Computed values

Cu4TiTe4 (I-42m) was studied in r²SCAN, where its mass per unit volume equals 6.32 g/cm^3, its ΔE vs. competing phases equals -2 meV atom⁻¹ and its cohesive energy (E_coh) equals 3.61 eV per atom. MgO₆Sr₂Te (C2/m, monoclinic) was studied in r²SCAN+rVV10, where its mass per unit volume equals 5.70 g/cm^3, its ΔE vs. competing phases equals -73 meV atom⁻¹ and its cohesive energy (E_coh) equals 5.16 eV per atom. LiN₃₂Sc₃₂ (P-43m, cubic) (spin-unpolarized) was studied in r²SCAN, where its mass per unit volume equals 4.28 g/cm^3, its cohesive energy (E_coh) equals 6.47 eV per atom and its D(EF) equals 0.056 per eV per atom. Within r²SCAN, κ-Hf₉Mo₄S is found to have a mass per unit volume of 12.15 g/cm^3, a ΔE vs. competing phases of 8 meV atom⁻¹, a cohesive energy (E_coh) of 6.22 eV per atom and a D(EF) of 0.69 per eV per atom. NbSi₃₁ (Cm, monoclinic) was studied in r²SCAN, where its mass per unit volume equals 2.45 g/cm^3, its ΔE vs. competing phases equals 158 meV atom⁻¹ and its cohesive energy (E_coh) equals 4.62 eV per atom. Within r²SCAN, Nb₂O₈ZnZr (P2, monoclinic) is found to have a mass per unit volume of 5.59 g/cm^3, a ΔE vs. competing phases of 34 meV atom⁻¹ and a cohesive energy (E_coh) of 6.45 eV per atom. GaI₈Ni₈O₄₈Pb₇ (P1, triclinic) was studied in HSE, where its mass per unit volume equals 6.57 g/cm^3 and its ΔE vs. competing phases equals 33 meV atom⁻¹. GdGeIr (Pnma, orthorhombic) was studied in r²SCAN, where its mass per unit volume equals 12.27 g/cm^3, its ΔE vs. competing phases equals -22 meV atom⁻¹, its cohesive energy (E_coh) equals 5.94 eV per atom and its D(EF) equals 0.39 per eV per atom.